First-principles data

Calculations on an isolated neutral P–Re atom pair (lowest electronic state found) with scalar-relativistic r2SCAN yield a HOMO eigenvalue at an interatomic distance of 2 Å of -4.67 eV.
With scalar-relativistic r2SCAN, we obtain for an isolated neutral Li–V atom pair (lowest electronic state found) a HOMO eigenvalue at an interatomic distance of 0.3 Å of -2.45 eV, a HOMO eigenvalue at an interatomic distance of 0.35 Å of -4.65 eV, a HOMO eigenvalue at an interatomic distance of 0.4 Å of -4.72 eV, a HOMO eigenvalue at an interatomic distance of 0.45 Å of -4.87 eV, a HOMO eigenvalue at an interatomic distance of 0.5 Å of -5.07 eV and a HOMO eigenvalue at an interatomic distance of 0.6 Å of -5.27 eV.
With scalar-relativistic r2SCAN, we obtain for an isolated neutral F–Mn atom pair (lowest electronic state found) a HOMO eigenvalue at an interatomic distance of 1.5 Å of -3.97 eV.
Calculations on an isolated neutral Xe–Ta atom pair (lowest electronic state found) with scalar-relativistic r2SCAN yield a HOMO eigenvalue at an interatomic distance of 1.5 Å of -3.60 eV, a HOMO eigenvalue at an interatomic distance of 1.6 Å of -3.54 eV, a HOMO eigenvalue at an interatomic distance of 1.8 Å of -3.44 eV, a HOMO eigenvalue at an interatomic distance of 2 Å of -3.35 eV, a HOMO eigenvalue at an interatomic distance of 2.2 Å of -3.11 eV and a HOMO eigenvalue at an interatomic distance of 2.4 Å of -3.00 eV.
Calculations on an isolated neutral Na–Sb atom pair (lowest electronic state found) with scalar-relativistic r2SCAN yield a HOMO eigenvalue at an interatomic distance of 0.2 Å of -1.43 eV, a HOMO eigenvalue at an interatomic distance of 0.25 Å of -1.78 eV, a HOMO eigenvalue at an interatomic distance of 0.3 Å of -3.36 eV, a HOMO eigenvalue at an interatomic distance of 0.35 Å of -5.88 eV, a HOMO eigenvalue at an interatomic distance of 0.4 Å of -5.97 eV and a HOMO eigenvalue at an interatomic distance of 0.45 Å of -5.46 eV.
Calculations on an isolated neutral Be–Re atom pair (lowest electronic state found) with scalar-relativistic r2SCAN yield a HOMO eigenvalue at an interatomic distance of 0.15 Å of -5.63 eV, a HOMO eigenvalue at an interatomic distance of 0.2 Å of -5.26 eV, a HOMO eigenvalue at an interatomic distance of 0.25 Å of -6.27 eV, a HOMO eigenvalue at an interatomic distance of 0.3 Å of -6.47 eV, a HOMO eigenvalue at an interatomic distance of 0.35 Å of -6.13 eV and a HOMO eigenvalue at an interatomic distance of 0.4 Å of -5.41 eV.
With scalar-relativistic r2SCAN, we obtain for an isolated neutral Mg–Mo atom pair (lowest electronic state found) a HOMO eigenvalue at an interatomic distance of 1.8 Å of -3.38 eV, a HOMO eigenvalue at an interatomic distance of 2 Å of -3.03 eV, a HOMO eigenvalue at an interatomic distance of 2.2 Å of -3.70 eV, a HOMO eigenvalue at an interatomic distance of 2.4 Å of -3.80 eV, a HOMO eigenvalue at an interatomic distance of 2.6 Å of -3.91 eV and a HOMO eigenvalue at an interatomic distance of 2.8 Å of -4.01 eV.
Calculations on an isolated pair of neutral Ni and Ga atoms (lowest electronic state found) with scalar-relativistic r2SCAN yield a HOMO eigenvalue at an interatomic distance of 1.2 Å of -3.93 eV, a HOMO eigenvalue at an interatomic distance of 1.3 Å of -4.05 eV, a HOMO eigenvalue at an interatomic distance of 1.4 Å of -4.16 eV, a HOMO eigenvalue at an interatomic distance of 1.5 Å of -4.28 eV, a HOMO eigenvalue at an interatomic distance of 1.6 Å of -4.37 eV and a HOMO eigenvalue at an interatomic distance of 1.8 Å of -4.01 eV.
With scalar-relativistic r2SCAN, we obtain for an isolated pair of neutral Se and In atoms (lowest electronic state found) a HOMO eigenvalue at an interatomic distance of 0.3 Å of -2.15 eV, a HOMO eigenvalue at an interatomic distance of 0.35 Å of -2.27 eV, a HOMO eigenvalue at an interatomic distance of 0.45 Å of -1.87 eV, a HOMO eigenvalue at an interatomic distance of 0.5 Å of -3.09 eV, a HOMO eigenvalue at an interatomic distance of 0.6 Å of -2.25 eV and a HOMO eigenvalue at an interatomic distance of 0.7 Å of -2.34 eV.
Calculations on an isolated pair of neutral Zn and Pt atoms (lowest electronic state found) with scalar-relativistic r2SCAN yield a HOMO eigenvalue at an interatomic distance of 0.8 Å of -5.31 eV, a HOMO eigenvalue at an interatomic distance of 0.9 Å of -5.16 eV, a HOMO eigenvalue at an interatomic distance of 1 Å of -5.00 eV, a HOMO eigenvalue at an interatomic distance of 1.1 Å of -4.87 eV, a HOMO eigenvalue at an interatomic distance of 1.2 Å of -4.74 eV and a HOMO eigenvalue at an interatomic distance of 1.3 Å of -4.63 eV.
With scalar-relativistic r2SCAN, we obtain for an isolated neutral C–Re atom pair (lowest electronic state found) a HOMO eigenvalue at an interatomic distance of 0.5 Å of -3.65 eV, a HOMO eigenvalue at an interatomic distance of 0.6 Å of -3.80 eV, a HOMO eigenvalue at an interatomic distance of 0.7 Å of -4.02 eV, a HOMO eigenvalue at an interatomic distance of 0.8 Å of -3.93 eV, a HOMO eigenvalue at an interatomic distance of 0.9 Å of -3.51 eV and a HOMO eigenvalue at an interatomic distance of 1 Å of -4.27 eV.
With scalar-relativistic r2SCAN, we obtain for an isolated neutral As–Pb atom pair (lowest electronic state found) a HOMO eigenvalue at an interatomic distance of 1.4 Å of -4.38 eV, a HOMO eigenvalue at an interatomic distance of 1.5 Å of -4.76 eV, a HOMO eigenvalue at an interatomic distance of 1.6 Å of -5.12 eV, a HOMO eigenvalue at an interatomic distance of 1.8 Å of -5.73 eV, a HOMO eigenvalue at an interatomic distance of 2 Å of -5.99 eV and a HOMO eigenvalue at an interatomic distance of 2.2 Å of -5.63 eV.